ordered Rb0.5K0.5GeH3 [Pm]
functional: GAM
cell volume per atom: 19.4 Å³ per atom

(0001) Pd2Se3 surface [R-3c], 5.5 Å thick
functional: r2SCAN
mean nearest-neighbor separation: 2.424 Å
slab thickness between the outermost nuclei: 2.998 Å
shortest interatomic contact: 2.394 Å

AgZnPO4 (silver zinc phosphate) [I-4], (1 0 0) surface, 5.1 Å thick
functional: r2SCAN
calculated bandgap: 2.65 eV

Ni2Zn2Ge [P-3m1]
functional: PBEsol
lowest optical phonon frequency at Γ (imaginary shown as negative): 122.9 cm-1

(1 0 1) TiNb2 surface [I4/mmm], 12.4 Å thick
functional: LDA
remark: doubtful: it includes the strain energy of another functional's geometry
surface energy: 2.25 J/m^2

Hf3TaS4Se4 [Cm], neutral Se vacancy (site 4 of 4), 24-atom cell
functional: optB88-vdW
N(E) within ~0.4 eV of EF: 0.450 states/eV per atom

Sc2Zr2BiAs [I4mm], Pb atom occupying a Bi lattice site, 1-in-5 replacement
functional: r2SCAN
N(E) within ~0.4 eV of EF: 0.844 states/eV per atom

MgCdTe2 [R3m], In substituting for Mg (site 1 of 2), 1 in 8
functional: HSE06
calculated maximum gap around the Fermi energy: 1.231 eV
calculated HOMO-LUMO energy gap ΔEHL: 0.000 eV

La3Pt3InGaSn [Pm]
functional: r2SCAN
cell volume per atom: 23.2 Å³ per atom

Sc2HfNiCu2Al3 [Amm2]
functional: PBEsol
cell volume per atom: 15.8 Å³ per atom

CaPd7 [Fm-3m], neutral Ca vacancy, 32-atom cell
functional: PBEsol+DMFT
max. long-lived d moment (PM state): 0.125 Bohr magnetons
highest instantaneous on-site magnetic moment of the d electrons: 0.691 Bohr magnetons

(1 0 0) HfCoSi3 surface [Cmmm], 5.7 Å thick
functional: PBEsol
surface energy: 2.08 J/m^2

MoSi2-type Au2Al, As atom occupying an Al lattice site, 1-in-9 replacement
functional: HSE06
energy of substitution: 1.92 eV

ordered TiPtSe2.5Te1.5 [P3m1], neutral native Te interstitial, 36-atom simulation cell
functional: rVV10
N(E) within ~0.4 eV of EF: 0.484 states/eV per atom
spin polarisation near the Fermi level: 7.79 %
net spin magnetic moment per cell: 0.712 Bohr magnetons
highest spin moment of any atom: 0.351 Bohr magnetons

TaNiAl6 [C2]
functional: PBEsol
calculated bandgap: 0.00 eV

La3YO6 [P-6m2], neutral antisite Y on the La sublattice (site 2 of 3), 30-atom simulation cell
functional: r2SCAN
average outward breathing displacement of the defect's nearest neighbours: -0.112 Å
maximum host-atom displacement: 0.113 Å